Computed values

According to N12, Rb2LiYI6 in Fm-3m (on the lattice of Cs2LiYI6) has a calculated smallest direct gap of 3.005 eV.

At the SOGGA11 level, SrSiF in R3̄m, rhombohedral (remark: doubtful: it relaxed to a cell whose proportions differ from the given one's by over 8%) shows an electron band mass of 0.29 m₀.